DFT results

r²SCAN predicts that Be-substituted InP (F-43m, 3.12% Be occupancy on the In site, 6.1×10²⁰ cm⁻³) (ordered doping with neutral centers, lattice parameters constrained to undoped r2SCAN+rVV10 values, excluding spin-orbit coupling) (remark: the same calculation in HSE06 missed its lab check) has a rise of the absorption edge of 0.329 eV, an optical effective mass of the holes of 0.527 m_e and a unscreened plasma energy of 1.27 eV.
LAK on r2SCAN geometries gives ZnO (P63mc) with Mo on 6.25% of the Zn sites (2.6×10²¹ cm⁻³) (periodic array of neutral dopants, at the undoped r2SCAN lattice, no spin-orbit coupling) (remark: the same calculation in HSE06 missed its lab check) a rise of the absorption edge (undoped host with as many electrons in rigid bands) of 1.965 eV, an optical effective mass (undoped host with as many electrons in rigid bands) of 0.579 m_e and a unscreened plasma energy (undoped host with as many electrons in rigid bands) of 2.51 eV.